First-principles data

[vdW-DF2] rhombohedral Sc₂O₃ (0001) surface in R-3c, film 7.1 angstroms in thickness (remark: doubtful: it includes the strain energy of another functional's geometry): surface energy γ = 1.66 J m⁻²
[DFT (r2SCAN)] orthorhombic RuNi₂Si₆ (001) surface in Immm, film 5.8 angstroms in thickness (remark: doubtful: it includes the strain energy of another functional's geometry): surface energy γ = 1.82 J m⁻²
[PET-MAD-S 1.6 (machine-learned potential)] Cd2Zn3S4Se in R3m, (11-20) surface, 7.9 Å film: surface energy γ = 0.42 J m⁻²
[DFT (r2SCAN)] WC-type MoN in P-6m2, (11-20) surface, 7.1 Å film (remark: doubtful: it includes the strain energy of another functional's geometry): surface energy γ = 2.11 J m⁻²
[MACE-MPA-0 (machine-learned potential)] orthorhombic Si₂As₂O (010) surface in Cmc2₁, film 6.3 angstroms in thickness: surface energy γ = 0.23 J m⁻²
[DFT (PBEsol)] orthorhombic Ge₂N₂O (110) surface in Cmc2₁, film 9.8 angstroms in thickness: surface energy γ = 1.41 J m⁻²
[DFT-LDA] rhombohedral MgScGaO₄ (11-20) surface in R3m, film 6.6 angstroms in thickness (remark: doubtful: it includes the strain energy of another functional's geometry): surface energy γ = 1.40 J m⁻²
[SevenNet-0 (machine-learned potential)] monoclinic Al₄GeO₈ (001) surface in C2/m, film 15.2 angstroms in thickness: surface energy γ = 1.34 J m⁻²
[DFT-LDA] orthorhombic Ni₂AlAs (010) surface in Pmn2₁, film 10.8 angstroms in thickness: surface energy γ = 2.40 J m⁻²
[DFT (PBE)] rhombohedral KTiSe₂ (11-20) surface in R3m, film 5.6 angstroms in thickness (remark: doubtful: it includes the strain energy of another functional's geometry): surface energy γ = 0.22 J m⁻²
[DFT (r2SCAN)] rhombohedral RuIr (11-20) surface in R-3m, film 4.0 angstroms in thickness: surface energy γ = 3.03 J m⁻²
[SevenNet-0 (machine-learned potential)] B20 NiSi in P213, (001) surface, 11.3 Å film: surface energy γ = 0.63 J m⁻²
[DFT (PBE)] scheelite-type ZrSiO₄ (001) surface, film 10.6 angstroms in thickness: surface energy γ = 0.84 J m⁻²
[DFT (PBE)] monoclinic Ba₂MnO₃ (001) surface in C2/c, film 19.0 angstroms in thickness (remark: not the ground state): surface energy γ = 0.59 J m⁻²
[DFT (PBEsol)] Pb2SSe in R-3m, (11-20) surface, 8.5 Å film: surface energy γ = 0.35 J m⁻²
[r²SCAN+D3(BJ)] monoclinic Sc₄O₃Se₂S (100) surface in C2, film 4.4 angstroms in thickness: surface energy γ = 0.52 J m⁻²
[DFT-LDA] tetragonal Pb₅S₄Se (100) surface in I4/mmm, film 8.3 angstroms in thickness: surface energy γ = 0.44 J m⁻²
[SCAN] orthorhombic Cd₂ZnS₂Se (010) surface in Imm2, film 18.2 angstroms in thickness (remark: doubtful: it includes the strain energy of another functional's geometry): surface energy γ = 0.48 J m⁻²
[r²SCAN+rVV10] YScInN3 in I4mm, (110) surface, 9.4 Å film: surface energy γ = 1.21 J m⁻²
[PET-OMat-S (machine-learned potential)] PbCdTe2 in R-3m, (11-20) surface, 4.4 Å film: surface energy γ = 0.08 J m⁻²
[rev-vdW-DF2] orthorhombic Ca₂Sn (001) surface, film 4.8 angstroms in thickness (remark: doubtful: it includes the strain energy of another functional's geometry): surface energy γ = 0.90 J m⁻²
[DFT (PBEsol)] orthorhombic TiSe (001) surface in Pnma, film 12.3 angstroms in thickness: surface energy γ = 1.28 J m⁻²
[PET-OMAD-S (machine-learned potential)] trigonal Ga₂PAs (11-20) surface in P3m1, film 7.8 angstroms in thickness: surface energy γ = 0.66 J m⁻²
[PBE+D4] orthorhombic InAl₂PAs₂ (100) surface in Imm2, film 4.1 angstroms in thickness (remark: doubtful: it includes the strain energy of another functional's geometry): surface energy γ = 0.75 J m⁻²